With r²SCAN, we obtain for Ag3BiF8 [P2] a density of 5.11 g/cm³. Calculations on Rh2Pd3 [No. 166] with r²SCAN yield a density of 12.1 g/cm³. With r²SCAN, we obtain for CaPd2AsP [I4/mmm] a density of 6.61 g/cm³. Calculations on Ta2O5 [C2] with r²SCAN yield a density of 9.34 g/cm³. As measured, Ta2O5 (phase not stated) has a density of 8.2 g/cm³ (printed as specific gravity). Calculations on argyrodite-type Cu7PS6 [No. 198] with r²SCAN yield a density of 4.99 g/cm³. Calculations on BaCoTaO5 [C2/c] with r2SCAN+U (remark: elastically unstable) yield a density of 6.58 g/cm³. Calculations on BaAgAlGe2 [I-4m2] with r²SCAN yield a density of 6.11 g/cm³. With r²SCAN, we obtain for BaCu3InS4 [No. 40] a density of 4.99 g/cm³. Calculations on Zn3Ga [No. 139] with r²SCAN (remark: elastically unstable) yield a density of 7.32 g/cm³. Calculations on UCoAl4 [No. 189] with r²SCAN yield a density of 6.81 g/cm³. Calculations on SrGaWO5 [C2/c] with r2SCAN+U yield a density of 6.43 g/cm³. Calculations on SrPd2GaSn [P4/nmm] with r²SCAN (remark: metallic, and in good metals electrons carry most of the heat) yield a density of 7.47 g/cm³, a hydrostatic bulk modulus of 82.8 GPa, a Debye temperature of 172 K and a minimum lattice thermal conductivity of 0.47 W/(m K). With r²SCAN, we obtain for La3Ir3O11 [Pn-3] a density of 9.06 g/cm³. With r²SCAN, we obtain for Mn5Fe5Si6 [No. 38] a density of 6.24 g/cm³. With r²SCAN, we obtain for SrAgMgF6 [No. 102] a density of 4.19 g/cm³. With r2SCAN+rVV10, we obtain for Ca2MnSe3 [No. 63] (remark: elastically unstable) a density of 4.12 g/cm³. Calculations on Ba4Mg [No. 139] with r²SCAN yield a density of 3.30 g/cm³. Calculations on KMo3S3 [No. 176] with r2SCAN+rVV10 yield a density of 4.85 g/cm³. With r2SCAN+rVV10, we obtain for In5Bi2 [No. 12] a density of 8.36 g/cm³. With r2SCAN+U, we obtain for K2FeF5·H2O [No. 15] a density of 2.75 g/cm³. Calculations on Hf2In [No. 139] with r²SCAN yield a density of 11.9 g/cm³. Calculations on CsHS2O6F2 [No. 15] with r²SCAN yield a density of 2.88 g/cm³. Calculations on Sr2NiNbO6 [No. 12] with r2SCAN+U yield a density of 5.81 g/cm³. Calculations on La2Au3Zn [Fmmm] with r²SCAN yield a density of 10.8 g/cm³. Calculations on Hg4CdTeSe4 [No. 119] with r2SCAN+rVV10 yield a density of 7.52 g/cm³. With r²SCAN, we obtain for BaSbS2F [No. 129] a density of 4.73 g/cm³. With r²SCAN, we obtain for Ca2CuGa3Ge4 [No. 115] a density of 5.37 g/cm³. Calculations on cesium hydride [No. 63] with r2SCAN+rVV10 (remark: elastically unstable) yield a density of 3.94 g/cm³. In the lab, CsH (Fm-3m) shows a density of 3410 kg/m³ (298 K). Calculations on BiIrO4 [No. 14] with r²SCAN yield a density of 10.2 g/cm³. With r²SCAN, we obtain for Sr2Pd4PtBi3 [No. 115] a density of 9.92 g/cm³. With r²SCAN, we obtain for HfSnGe2O7 [C2] a density of 6.18 g/cm³. With r²SCAN, we obtain for LiBa4Pu3O12 [No. 12] a density of 7.62 g/cm³.